DFT results

Task: estimate the r2SCAN on r2SCAN+rVV10 geometries result for a surface Cu atom (bonded to 9 Cu, and to Ru of the adsorbate; level with the adsorbate-free surface's top heavy atom) beside reacted tricarbonyl(1,3-cyclohexadiene)ruthenium (split into C8H8O2Ru (on Cu) and CO (on Cu)) on bare Cu(111) slab (θ = 1.14 nm⁻²) (remark: other products may be lower).
Answer: atoms-in-molecules (AIM) charge on Cu in the ground state -0.06 e and Bader charge on core-ionised Cu, counting the hole's positive charge 0.44 e